Within LAK ΔSCF on r²SCAN geometries, an In atom (with a share of the trapped electrons; neighbours O at 2.09, 2.20, 2.21 and 2.30 Å; nearest metal In at 2.90 Å; 2.8 Å from the defect) at an O vacancy holding one H (charge -1; as H on metal; the missing O was bonded to 3 In and 1 Zn; nearest metals Zn at 1.9 Å, In at 2.2 Å, In at 2.2 Å, In at 2.8 Å and Zn at 3.5 Å) in In-Ga-Zn oxide (amorphous, 2:1:1 metal atomic ratio) (remark: not checked against measurements; a learned potential made the glass; it may ionize in a larger cell; metals trap two of the electrons, and in HSE06 such forms are almost never as stable as charge +1; without the cell's charged background, about 0.2 eV higher per unit of positive charge) is found to have a core-level In 3d binding-energy shift (relative to its element's mean in the defect-free film) of -0.15 eV.
An In atom (with a share of the trapped electrons; neighbours O at 2.20, 2.21, 2.32 and 2.32 Å; nearest metal Zn at 2.87 Å; 1.9 Å from the defect) at an O vacancy (charge 0; the missing O was bonded to 1 In and 3 Zn; nearest metals Zn at 1.7 Å, In at 1.9 Å, Zn at 1.9 Å, Zn at 2.2 Å and Zn at 3.0 Å) in indium zinc oxide (amorphous, 1 In per 3 Zn) was studied in r²SCAN ΔSCF (remark: not checked against measurements; a learned potential made the glass; it may ionize in a larger cell), where its core-level In 3d binding-energy shift (relative to its element's mean in the defect-free film) equals -0.46 eV.
Within LAK ΔSCF on r²SCAN geometries, an In atom (with a share of the trapped electrons; neighbours O at 2.16, 2.19, 2.19, 2.25 and 2.55 Å; nearest metal Zn at 2.63 Å; 2.0 Å from the defect) at an O vacancy (charge 0; the missing O was bonded to 1 In, 1 Ga and 2 Zn; nearest metals Zn at 1.8 Å, Ga at 1.9 Å, In at 2.0 Å, Zn at 2.5 Å and Zn at 3.7 Å) in InGaZnO<sub>4</sub> quenched into the amorphous state at 270 K ps⁻¹ (remark: not checked against measurements; a learned potential made the glass) is found to have a core-level In 3d binding-energy shift (relative to its element's mean in the defect-free film) of -0.30 eV.
An In atom (neighbours O at 2.09, 2.15, 2.17 and 2.24 Å; H at 1.90 Å; nearest metal In at 3.21 Å; 1.9 Å from the defect) at an O vacancy holding one H (charge -1; as H on metal; the missing O was bonded to 4 In; nearest metals In at 2.1 Å, In at 2.3 Å, In at 2.3 Å, In at 2.6 Å and Ga at 3.1 Å) in indium gallium oxide (amorphous, 1 In per 1 Ga) was studied in LAK ΔSCF on r²SCAN geometries (remark: not checked against measurements; a learned potential made the glass; it may ionize in a larger cell; metals trap two of the electrons, and in HSE06 such forms are almost never as stable as charge +1; without the cell's charged background, about 0.2 eV higher per unit of positive charge), where its core-level In 3d binding-energy shift (relative to its element's mean in the defect-free film) equals -0.05 eV.
An In atom (neighbours O at 2.07, 2.22, 2.26, 2.29 and 2.30 Å; H at 1.81 Å; nearest metal In at 3.14 Å; 1.81 Å from the defect) at an O vacancy holding two H (charge 0; as two H on metals; the missing O was bonded to 4 In; nearest metals In at 2.1 Å, In at 2.2 Å, In at 2.3 Å, In at 2.3 Å and In at 3.4 Å) in In-Ga-Zn oxide (amorphous, 10:1:1 metal atomic ratio) was studied in LAK ΔSCF on r²SCAN geometries (remark: not checked against measurements; a learned potential made the glass), where its core-level In 3d binding-energy shift (relative to its element's mean in the defect-free film) equals 0.18 eV.
Within LAK ΔSCF on r²SCAN geometries, an In atom (with a share of the trapped electrons; neighbours O at 2.04, 2.11, 2.18 and 2.35 Å; nearest metal In at 2.94 Å; 2.14 Å from the defect) at an O vacancy (charge 0; the missing O was bonded to 4 In; nearest metals In at 1.9 Å, In at 2.1 Å, In at 2.2 Å, Ga at 3.3 Å and In at 3.6 Å) in indium gallium oxide (amorphous, 1 In per 2 Ga) (remark: not checked against measurements; a learned potential made the glass) is found to have a core-level In 3d binding-energy shift (relative to its element's mean in the defect-free film) of -0.32 eV.
Within LAK ΔSCF on r²SCAN geometries, an In atom (neighbours O at 2.15, 2.17, 2.27, 2.28 and 2.31 Å; H at 1.80 Å; nearest metal In at 3.04 Å; 1.8 Å from the defect) at interstitial H (charge -1; as H on metal; nearest metals In at 1.8 Å, Zn at 2.3 Å, In at 2.8 Å, Zn at 3.0 Å and Zn at 3.1 Å) in amorphous In-Ga-Zn oxide (In:Ga:Zn = 4:2:3) (remark: not checked against measurements; a learned potential made the glass; usually not the lowest form at this charge; without the cell's charged background, about 0.2 eV higher per unit of positive charge) is found to have a core-level In 3d binding-energy shift (relative to its element's mean in the defect-free film) of -0.12 eV.
A N dopant on an O site in bixbyite indium oxide [No. 206] (charge -1, atom: In with 1 N at 2.14 Å and 5 O at 2.16 to 2.30 Å, 2.1 Å from the defect) was studied in r²SCAN ΔSCF (remark: such values missed their lab check, which had only other elements), where its core-level In 3d binding-energy shift (relative to the same site in the perfect crystal) equals -0.72 eV, its core-level In 3d binding-energy shift (relative to the mean over In's sites in the perfect crystal) equals -0.70 eV, its initial-state part of the In 3d shift (relative to the same site in the perfect crystal) equals -0.60 eV and its final-state (screening) part of the In 3d shift (relative to the same site in the perfect crystal) equals -0.12 eV.